Computed values

Formula  Symmetry  Case  Theory  Remark  Result
Pt₂B  P6₃/mmc  Br-for-B substitution, 1 in 8  MS-PBEl  -  density of states within about 0.4 eV of the Fermi energy 0.465 states/eV per atom
Nb₇Rh  R3̄m  neutral Rh-on-Nb antisite defect (site 1 of 3), 32-atom cell  r2SCAN  -  density of states within about 0.4 eV of the Fermi energy 0.853 states/eV per atom
TaMoIr₂Co₄  Amm2  -  LDA  -  density of states within about 0.4 eV of the Fermi energy 0.901 states/eV per atom; largest local spin magnetic moment μ_spin 0.003 μB
Sc3Cu2Ga9  Immm  neutral Cu vacancy, 42-atom cell  r2SCAN+rVV10  -  density of states within about 0.4 eV of the Fermi energy 0.335 states/eV per atom
Au₃Ag₆In₂  C2/m  -  PBEsol  -  density of states within about 0.4 eV of the Fermi energy 0.277 states/eV per atom
TiRhAs  Pnma  Zr-for-Ti substitution, 25% Zr  HSE06  doubtful: the average over energy may be far from the value at the Fermi level itself, and can even change the other way  density of states within about 0.4 eV of the Fermi energy 0.216 states/eV per atom
MgIrP  P2₁/c  Rh-for-Ir substitution, 1 in 8  mBEEF  -  density of states within about 0.4 eV of the Fermi energy 0.204 states/eV per atom
Hf₃Ti₄N₇  I4mm  Zr-for-Ti substitution (site 4 of 4), 12.5% Zr  r2SCAN  -  density of states within about 0.4 eV of the Fermi energy 0.384 states/eV per atom
SrRhZnIn  R3m  Pt-for-Rh substitution, 1 in 8  r2SCAN  -  density of states within about 0.4 eV of the Fermi energy 0.515 states/eV per atom
WAl₅  P6₃22  -  r2SCAN+D3(BJ)-ATM  -  density of states within about 0.4 eV of the Fermi energy 0.179 states/eV per atom
Rh₅GaS₈  F222  -  r2SCAN  -  density of states within about 0.4 eV of the Fermi energy 0.330 states/eV per atom
Ta2TiO6  P42/mnm  neutral Ta vacancy, 36-atom cell  HSE06  -  density of states within about 0.4 eV of the Fermi energy 0.069 states/eV per atom; spin polarisation in the vicinity of the Fermi level 26.52 %; total magnetization of the cell 3 μB; largest local spin magnetic moment μ_spin 0.754 μB
MgRhZn  I4mm  Ag-for-Mg substitution, 1 in 9  r2SCAN+SOC  -  density of states within about 0.4 eV of the Fermi energy 0.284 states/eV per atom
In2AlSb3  Cmc21  Ge substituting for Al, 1 in 4  vdW-DF2  -  density of states within about 0.4 eV of the Fermi energy 0.361 states/eV per atom
La₂Ni₂Sn  P4/mbm  neutral missing La atom, 30-atom cell  AM05  -  density of states within about 0.4 eV of the Fermi energy 0.748 states/eV per atom
Sn8Si7C  P1  Co substituting for Si (site 7 of 7), 1 in 14  HSE06  -  density of states within about 0.4 eV of the Fermi energy 0.136 states/eV per atom
Hf₄S₃Se₃Te₂  P1  -  r2SCAN  -  density of states within about 0.4 eV of the Fermi energy 0.147 states/eV per atom
Sc₄PdCu₂Ga  R3̄m  neutral missing Cu atom, 32-atom cell  PBEsol  -  density of states within about 0.4 eV of the Fermi energy 0.778 states/eV per atom
1T-SiTe2  P-3m1  Pb substituting for Si, 1 in 9  vdW-DF-C09  -  density of states within about 0.4 eV of the Fermi energy 0.446 states/eV per atom
La₂Te₅  P2₁/m  -  vdW-DF-cx  -  density of states within about 0.4 eV of the Fermi energy 0.248 states/eV per atom
SrPdIn₄  Cmcm  -  SOGGA11  -  density of states within about 0.4 eV of the Fermi energy 0.413 states/eV per atom
Au3Ag2In3  P63/mcm  Ni substituting for Ag, 1 in 8  HSE12s  -  density of states within about 0.4 eV of the Fermi energy 0.227 states/eV per atom
W₂B₃  Imm2  neutral missing W atom (10-fold site), 25-atom cell  LDA  -  density of states within about 0.4 eV of the Fermi energy 0.244 states/eV per atom
Ba₃Hf₂MoO₉  P3̄m1  neutral missing O atom (next to 1 Hf and 1 Mo), 30-atom cell  BLYP  -  density of states within about 0.4 eV of the Fermi energy 0.190 states/eV per atom; spin polarisation in the vicinity of the Fermi level 65.51 %; total magnetization of the cell 5.774 μB; largest local spin magnetic moment μ_spin 2.195 μB